We ran harmonic transition-state theory on RPBE//rev-vdW-DF2 on the reaction Ti(CH3CH(CH3)O)4* → Ti(CH3CH(CH3)O)3* + CH3CH(CH3)O* on Si-terminated C54-TiSi2(111) precovered with 17.6 Ti per nm² (1.82 nm² cell) (remark: an adsorbed state may be short-lived; only an estimate, as no saddle converged; may be too fast, as any rise to the separated fragments isn't counted) and found that its log10 of the forward rate coefficient in s⁻¹ at 200 °C is 10.5, its log10 of the forward rate coefficient in s⁻¹ at 300 °C is 10.8 and its log10 of the forward rate coefficient in s⁻¹ at 400 °C is 11.1. We ran PBE0-D3(BJ) on r²SCAN+rVV10 geometries on the reaction Si-O + H2 → Si-H + H-O of one molecule with one Si-O bond in Si₃₂P₄O₇₄ supercell representing PSG with Si/P = 8 (at one 1.63 Å bond picked for a low transition state, with the attacked Si bonded to 4 O, and the leaving O to 2 Si at an angle of 127° to the bond) (remark: the same calculation in r2SCAN+rVV10 missed its lab check on reaction energies; the glass is a bond-switching model) and found that its Δ_rE relative to the infinitely separated molecule and glass, negative if exoergic is 0.84 eV. When interstitial O diffusion in Si-I (path: the lowest for long-range travel, charge 0) is calculated with r2SCAN (remark: a doubtful electronic state; a loosely converged saddle; this method missed its lab check), the lowest principal value of the elastic dipole difference, saddle point minus orientation-averaged ground state (positive = expansive) is -7.6 eV, the ΔP_2 (ΔP_1 ≤ ΔP_2 ≤ ΔP_3), principal values of the saddle-point elastic dipole minus the orientation-averaged ground-state dipole, positive = expansive is -3.8 eV and the largest principal value of the saddle-point elastic dipole tensor relative to the orientationally averaged ground-state dipole tensor (positive for lattice expansion) is -1.1 eV. When a C atom (bonded to H, 2 C and Ru; C-C 1.43 Å, C-Ru 2.22 Å; one of 2 alike) of gaseous (2,4-dimethylpentadienyl)(ethylcyclopentadienyl)ruthenium (Ru(EtCp)(dmpd)) (isolated molecule) is calculated with r²SCAN+rVV10, the C–H bond length is 1.08 angstrom. We ran scalar-relativistic r²SCAN on an isolated Cd⁰–Ta⁰ atom pair (lowest electronic state found, head-on collision, by centre-of-mass energy) (remark: not checked against measurements) and found that its closest-approach distance at 300 eV is 0.967 angstrom, its closest-approach distance at 1000 eV is 0.730 angstrom and its closest-approach distance at 3000 eV is 0.538 angstrom. When the decomposition of adsorbed MoO₂ to adsorbed MoO and adsorbed O on silicon-terminated tetragonal MoSi₂(112) with 12.1 preadsorbed oxygen atoms per square nanometer (1.24 nm² cell) is calculated with optB88-vdW//rev-vdW-DF2 (remark: the same calculation in rev-vdW-DF2 missed its lab check on clean surfaces' barriers; the surface itself rearranges; the layer rearranges into a higher form than its reference, and a lower one may exist; an adsorbed atom has sunk below the surface; the layer has a lower arrangement that the search missed; may include a further rebuilding of the surface; the products may have a lower form, or attract), the reverse barrier height, E_b,rev, from products at infinite separation on the surface is 0.75 eV. We ran r²SCAN with HSE06 band edges on substitutional Ta on the Al site in yttrium aluminum nitride (YAl₃N₄) in Cm (an ordered alloy, on the 2a site with 4 N neighbours at a mean 1.95 Å, in the growth that favours it most, with chemical potentials relative to the elements of -0.38 eV for Ta and -0.94 eV for Al) (remark: the host itself is unstable; the chemical potentials are unsure; not checked against measurements) and found that its energy of formation for net charge +2 with the electron chemical potential at the VBM is -4.44 eV, its energy of formation for net charge +1 with the electron chemical potential at the VBM is -1.51 eV, its energy of formation for net charge 0 with the electron chemical potential at the VBM is 1.89 eV, its energy of formation for net charge -1 with the electron chemical potential at the VBM is 5.61 eV, its energy of formation for net charge -2 with the electron chemical potential at the VBM is 9.69 eV and its defect formation energy E^f for a mid-gap Fermi level is -0.73 eV. When the gas-phase reaction GeMe3(vinyl) → GeHMe3 + C2H2 is calculated with transition-state theory on PBE0-D3(BJ) (remark: not checked against measurements), the decadic logarithm of k∞ in s⁻¹ at a temperature of 200 °C is -25.0, the decadic logarithm of k∞ in s⁻¹ at a temperature of 300 °C is -18.3 and the decadic logarithm of k∞ in s⁻¹ at a temperature of 400 °C is -13.5. We ran r²SCAN+rVV10 on one Cu atom on free-standing monolayer 1H-WSe2 with two neighbouring Se vacancies in the upper face (where it lands from above) and found that its Bader effective charge of Cu, positive for electron loss is -0.02 e, its local magnetic moment on the Cu atom from Hirshfeld partitioning is 0.14 μ_B, its net spin moment is 1 μ_B and its nearest-neighbor Cu–W distance is 2.54 angstrom. When an F atom (bonded to C; one of 2 alike) of intact adsorbed CF2 on Ir(111), with a quarter layer of O in fcc hollows (2×2) (coverage 0.98 per nm²) is calculated with r²SCAN ΔSCF on r²SCAN+rVV10 geometries (remark: its lab check passed, but had no case like this; at best metastable, as a reacted form is lower), the F 1s XPS peak position on a Fermi-referenced binding-energy scale calibrated with one measured line is 686.80 eV. When the dissociation of adsorbed SiH₂Cl₂ into adsorbed SiH₂Cl and Cl on Mo(321) is calculated with rev-vdW-DF2 (remark: this method missed its lab check; it probably has a faster way to split; the saddle is mainly another motion than the bond's breaking; further bonds break past the saddle), the forward activation barrier from the adsorbed reactant is 0.06 eV and the saddle-point energy with respect to the gaseous reactant is -0.77 eV. When a lone magnesium adatom on Mg(0001) is calculated with transition-state theory on PBEsol with r²SCAN+rVV10's prefactor (remark: the same calculation in r2SCAN+rVV10 missed its lab check on barriers; only a scale, as the barrier is under 3 kT), the Γ_hop per path in the easiest direction at 25 °C is 1.3e+12 s⁻¹, the Γ_hop per path in the easiest direction at 100 °C is 1.4e+12 s⁻¹, the Γ_hop per path in the easiest direction at 250 °C is 1.6e+12 s⁻¹ and the Γ_hop per path in the easiest direction at 400 °C is 1.7e+12 s⁻¹. We ran DD-r²SCAN on an O vacancy in copper oxide (Cu₂O) in Pn3̄m (in its lowest form at each charge) (remark: not checked against measurements) and found that its relaxation volume ΔV_rel of the 0 charge state is -18.9 Å³, its formation energy sensitivity to equibiaxial tensile strain in the (001) plane for the defect with charge 0, ∂E_form/∂ε is 37 meV/% and its strain derivative of the defect formation energy under uniaxial tension along [110], charge state 0 is 11 meV/%. We ran r2SCAN on magnesium interstitial in amorphous Si₂N₂O (charge +2, mean over cells' lowest sites) (remark: this method missed its lab check; a learned potential made the glass; the guest binds to a flaw of the glass in some cells) and found that its d_min(Mg–X), X = any neighbouring atom is 1.95 angstrom. When F on C's site in 4H-SiC in P63mc (4H polytype, charge +3, on the C site with 4 Si at 1.88 to 1.90 Å, atom: F with 4 Si at 1.88 to 2.33 Å, part of the defect) is calculated with HSE06 ΔSCF on r²SCAN geometries (remark: such values missed their lab check, which had only other elements), the F 1s core-level binding energy shift relative to substitutional F on the C site in charge state +1 is 0.87 eV. We ran LDA on wurtzite ZnO with uncompensated vacancies on 6.25% of the O sites (stress-free, Zn48O45 cell, single domain) (remark: not checked against measurements; may be wrong, to judge by measurements) and found that its piezo coefficient d33 is 10.3 pm/V, its piezo coefficient d31 is -5.0 pm/V, its piezo coefficient d15 is -10.8 pm/V and its piezoelectric strain coefficient d33,f of a laterally clamped film, along c is 5.47 pm/V. When near-interfacial oxygen vacancy in the SiO₂/GaN(11̄00) system (2.2 Å into the amorphous SiO2 from interface 2, at a site bonded to 2 Si) is calculated with TASK (remark: one site in one model; a metastable level in HSE06; the same calculation in HSE06 missed its lab check), the defect transition level (+2/+1) above E_V of GaN is 0.64 eV and the defect transition level (+1/0) above E_V of GaN is 0.62 eV. When the Al vacancy on Al-terminated C2/m Al8Mo3(201) (ideal cut, cell with β = 101°) is calculated with PBEsol (remark: the same calculation in r2SCAN missed its lab check on pure metals' adatoms; its lowest form is 2 × Al vacancy plus Al adatom; another, rearranged cut of this plane is lower; this ideal face wouldn't be stable in equilibrium), the energy barrier to migration parallel to [01̄0] is 0.47 eV, the barrier height for diffusion in the [01̄0] direction (lowest metastable state on the path taken as zero) is 0.46 eV, the migration barrier across [01̄0] is 0.79 eV and the E_TS − E(unreconstructed defect) for migration across [01̄0] is 0.78 eV. We ran LDA on r²SCAN+rVV10 geometries on a polar o-phase (Pca21) HfO₂ (001) film with 6 layers of metal ions and vacuum on both sides (polar axis c, 1×2 cell, with 1 × (OH⁻ added on the positive face and H⁺ added on the negative face) per 52 Å² cell) (remark: not checked against measurements) and found that its polymorph energy of the bulk from which the slab was cut, measured from the monoclinic (P21/c) bulk is 48.6 meV per cation. When P on N's site in wurtzite InN in P63mc (with chemical potentials relative to the elements of -1.29 eV for P and -0.2 eV for N) is calculated with r²SCAN with HSE06 band edges (remark: an unsure finite-size correction; the defect may not keep this charge in a larger cell; not checked against measurements), the energy of formation for net charge +1 with the electron chemical potential at the VBM is 1.82 eV. When thermal ALD of NiSi on Ni/Si-terminated NiSi(111) from Ni(CH2CHCH2)Cp, then SiH3Cl (doses: 10 Pa for 2 s then 100 Pa for 10 s, with 5 s purges) is calculated with a mean-field microkinetic model on RPBE//rev-vdW-DF2 (worse than guessing on published processes) (remark: this model missed its lab check; the model has no sink for the precursor's carbon, so any that stays limits growth; no growth of NiSi, with solid C favoured; that may be false, as this functional puts deposition too far uphill; not yet steady), the net Ni atom uptake per ALD cycle at 300 °C is 0.045 atoms/nm², the net Si atom uptake per ALD cycle at 300 °C is 0.023 atoms/nm², the net Ni atom uptake per ALD cycle at 400 °C is 0.00 atoms/nm² and the net Si atom uptake per ALD cycle at 400 °C is 0.012 atoms/nm². When a free-standing (100)-oriented anatase TiO₂ film (I41/amd, 8 cation layers thick) (at +2% biaxial strain, bare) is calculated with one-shot HSE06 on r²SCAN+rVV10 orbitals and geometries (remark: not checked against measurements), the γ_surf (mean of both faces, relative to the equally strained crystal) is 0.7 J m⁻². When a N vacancy complexed with substitutional Mg on the Si site in beta-Si₃N₄ (charge +1, Cs symmetry, local vibrational mode: the 2nd highest of 2, mostly of atoms other than the defect's Mg) is calculated with r2SCAN (remark: may lie within the host's longitudinal optical band), the wave number within the harmonic approximation is 1186 cm-1. When the gas-phase dissociative electron attachment e⁻ + C2F5I → CF2I⁻ + CF3 (parent molecule: pentafluoroiodoethane) is calculated with ωB97M-V//ωB97X-D3(BJ) (remark: not checked against measurements), the thermodynamic energy threshold E_thr at 0 K is 1.38 eV. When a Hf atom (in HfI3; bonded to 3 I, and to 3 O of the surface) of the adsorbed product of the step O-H* + HfI4 → O-HfI3* + HI on hydroxylated α-Al2O3(0001), with 15.3 bridging OH per nm² (coverage 0.73 per nm²) is calculated with PBEsol ΔSCF on r²SCAN+rVV10 geometries (remark: not checked against measurements; the product may have lower forms; less sure for a transition metal in a compound), the Hf 4f7/2 CLS relative to Hf coordinated to 4 I in an isolated HfI₄ molecule is -2.48 eV. When Cu(111) + 6.1 F/nm² (adsorbed on the bare surface) (0.66 nm² cell) is calculated with rev-vdW-DF2//r²SCAN+rVV10 (remark: r2SCAN+rVV10 missed its lab check on level shifts), the work function (WF) is 6.02 eV and the modification-induced work function change, ΔΦ is 0.96 eV. When an N atom (in C9H17N2Zr; bonded to 2 C and Zr; N-C 1.44 to 1.46 Å, N-Zr 2.05 Å) of reacted ZrCp(NMe2)3 (split into C9H17N2Zr (on O) and C2H6N (on Si)) on dried amorphous SiO2, with strained, exposed Si and 1.4 free OH per nm² (coverage 0.69 per nm²) is calculated with PBEsol ΔSCF on r²SCAN+rVV10 geometries (remark: its lab check passed, but had no case like this; one small patch, and a learned potential made the glass; the surface is metastable, as it has a lower form; other products may be lower), the N 1s BE (vs. E_vac of the adsorbate-free surface, one-point calibration to experiment) is 403.40 eV. We ran r2SCAN on an In atom (bonded to 5 O; 2.59 Å from the defect) at interstitial H (charge -1; as a hydroxyl; nearest metals Zn at 2.4 Å, Zn at 2.5 Å, In at 2.5 Å, In at 2.6 Å and In at 2.7 Å) in a-InZnO (In:Zn = 1:1) (remark: such values missed their lab check, which had only other elements; a learned potential made the glass; it may ionize in a larger cell; metals trap two of the electrons, and in HSE06 such forms are almost never as stable as charge +1; includes a lasting rearrangement of the glass) and found that its ¹¹⁵In NQCC (C_Q) is -133 MHz and its asymmetry parameter of the nuclear quadrupole interaction is 0.89. When the dissociation of adsorbed CH₂C(CH)OH into adsorbed CHC(CH)OH and H on Ni(111) is calculated with harmonic transition-state theory on optB88-vdW//rev-vdW-DF2 (remark: the same calculation in rev-vdW-DF2 missed its lab check on barriers), the log10 of the forward rate coefficient in s⁻¹ at 200 °C is 8.8, the log10 of the forward rate coefficient in s⁻¹ at 300 °C is 9.6, the log10 of the forward rate coefficient in s⁻¹ at 400 °C is 10.2 and the log₁₀(k_−1/s⁻¹), reverse step, per site with θ = 1 for each reacting adsorbate, T = 300 °C is 7.6. We ran PBEsol + transition-state theory with r²SCAN vibrations on the Ir vacancy defect on the MnP-type IrSi(010) surface terminated by both Ir and Si atoms (ideal cut) (remark: the same calculation in r2SCAN missed its lab check on pure metals' adatoms; the perfect crystal would probably distort at 0 K; a lower path may exist; this ideal face wouldn't be stable in equilibrium; the crystal distorts easily, so it may depend on the cell) and found that its log10 D_defect (cm²/s) at 300 °C, ∥ [100] is -13.4. When the gas-phase ion-pair formation e⁻ + ZnMe(StBu) → Zn(StBu)⁺ + CH3⁻ + e⁻ is calculated with ωB97M-V//ωB97X-D3(BJ) (remark: not checked against measurements), the thermodynamic energy threshold E_thr at 0 K is 10.59 eV. We ran harmonic transition-state theory on rev-vdW-DF2 on the dissociation of adsorbed CH₃NC(CH₃)O into adsorbed CH₃NC(CH₂)O and H on Ru(101̄1) (remark: this method missed its lab check on barriers) and found that its log10 of the forward rate coefficient in s⁻¹ at 200 °C is 8.4, its log10 of the forward rate coefficient in s⁻¹ at 300 °C is 9.2, its log10 of the forward rate coefficient in s⁻¹ at 400 °C is 9.7 and its log₁₀(k_−1/s⁻¹), reverse step, per site with θ = 1 for each reacting adsorbate, T = 300 °C is 5.8.